Calculated properties

magnesium cadmium telluride (Mg₂CdTe₃) [Imm2], (001) facet by r2SCAN+rVV10 => E_surf 0.56 J m-2
(111) intermetallic Lu₃HfPt₄Sn₄ surface [I4̄2m] by DFT-r2SCAN => E_surf 1.48 J m-2
(211) ordered Hf₀.₅Ti₂.₅Te surface [P4̄m2] by r2SCAN+rVV10 => E_surf 1.41 J m-2
Tl2SmCl5 [Pnma], (210) surface by r2SCAN+rVV10 => E_surf 0.33 J m-2
cesium potassium bromide (CsK₈Br) [R3m], (011̄8) facet by r2SCAN+rVV10 => E_surf 0.16 J m-2
Cs2TlAs3P4 [Pnma], (101) surface by r2SCAN+rVV10 => E_surf 0.26 J m-2
(211) ordered In₀.₅Al₀.₅P surface [I4̄2d] by r2SCAN+rVV10 => E_surf 1.20 J m-2
spinel MnCr2S4 [Fd-3m], (311) surface by DFT-r2SCAN (remark: may be polar) => E_surf 0.96 J m-2
calcium yttrium oxide (CaY₂O₄) [Fd3̄m], (211) facet by DFT-r2SCAN (remark: may be polar) => E_surf 1.49 J m-2
La2Ga3AlN6 [P1], (110) surface by DFT-PBEsol => E_surf 1.23 J m-2
Rb2GeH2 [P-1], (010) surface by DFT-r2SCAN => E_surf 0.12 J m-2
(111) ordered InAs₀.₂₅P₀.₇₅ surface [Amm2] by r2SCAN+rVV10 => E_surf 0.95 J m-2
copper gold tantalum telluride (CuAu₂TaTe₄) [P4̄2m], (100) facet by DFT-r2SCAN (remark: may be polar) => E_surf 0.43 J m-2
Cu2Pa4O11 [C2/c], (11-1) surface by r2SCAN+U => E_surf 0.90 J m-2
tungsten nitride (W₇N) [Amm2], (100) facet by DFT-r2SCAN => E_surf 1.84 J m-2
(001) intermetallic Re₂OsIr surface [Pmm2] by DFT-r2SCAN => E_surf 3.20 J m-2